A (121)-oriented surface of Mg3VO4 (magnesium vanadium oxide) in P2/c was studied in r2SCAN+U, where its surface energy γ equals 1.17 J/m2.
Within r2SCAN meta-GGA, Fe3Ir5 in Cmmm is found to have a maximum local moment m_max of 3.24 μB, a magnetic polarization J of 0.00 T, a Fermi-level spin polarization magnitude of 0.00 % and a ferromagnetic stabilization energy relative to the lowest competing magnetic order of -130 meV per magnetic atom.
Within r2SCAN meta-GGA, the (0001) surface of ZrB in R-3m is found to have a surface energy γ of 1.76 J/m2.
Within r2SCAN meta-GGA, B1 Ca1 N2 Na1 in I-4m2 is found to have a bulk elastic modulus of 59 GPa.
Within r2SCAN meta-GGA, intermetallic LuPdZn in P-62m is found to have a density of 10.35 g/cm^3, a formation energy ΔEcp relative to the most competing phases of 15 meV per atom, a cohesive energy of 4.05 eV atom⁻¹ and a density of states at the Fermi level of 0.66 per eV per atom.
Within HSE06 hybrid DFT, Re2 S3 Se1 in P-1 is found to have a calculated bandgap of 1.73 eV.
Within r2SCAN+rVV10, wurtzite GaP is found to have a formation energy of -0.51 eV atom⁻¹. In experiments on GaP (sphalerite, F-43m), the formation enthalpy is -24.8 kcal/mol (298 K, from cell with red phosphorus, emf).
Within r2SCAN meta-GGA, BaBi2O4 in C2/m is found to have a shear modulus G of 12 GPa and a Young's modulus (Y) of 30 GPa.
AgAlSnTe4 (silver aluminum tin telluride) in I-4 was studied in r2SCAN+rVV10, where its average volume per atom equals 33.0 Å^3/atom.
Within r2SCAN+rVV10, the Ba2 H3 I1 (10-11) surface in P-3m1 (remark: may be polar) is found to have a surface energy γ of 0.61 J/m2.
Within HSE06 hybrid DFT, perovskite YScO3 is found to have a formation energy of -3.70 eV atom⁻¹.
Ge1 Rb2 S3 in C2/m was studied in a photovoltaic cell's simulation (drift-diffusion, with HSE06's gap and AMSET on r2SCAN's bands), where its solar cell efficiency equals 0.183 %, its fill factor (FF) under sunlight equals 73 %, its short-circuit photocurrent normalised to incident solar power equals 1 mA/W and its Voc under sunlight equals 2.38 V.